Within B2GP-PLYP-D3(BJ)//ωB97X-D3(BJ), dissociative electron attachment to gas-phase SiHClBrI yielding SiHBrI⁻ + Cl (remark: not checked against measurements) is found to have a thermochemical threshold at 0 K of 1.88 eV. Within PBEsol (partly with r2SCAN force constants) + T-matrix, a Bi substitutional on Al in α-Al2O3 (R-3c, No. 167) (neutral) (remark: not checked against measurements) is found to have a phonon-scattering resonance frequency f_res of 2.8 THz.